First-principles data

Ta3As2 (I4/mmm, #139) / r2SCAN+rVV10 / formation energy from the elements: -0.48 eV atom⁻¹
Cs3SrSiSe2S2I (P21/c, #14) / r2SCAN / rigidity modulus: 6 GPa / Young's modulus: 16 GPa
Li2MgGeTe4 (I-4, #82) / r2SCAN+rVV10 with the gap of HSE06, with independent particles / film k at 248 nm: 1.56 / film n at 248 nm: 3.13
Cs4BaSr3Sb3AsO12 (R3, #146) / r2SCAN / formation energy from the elements: -2.08 eV atom⁻¹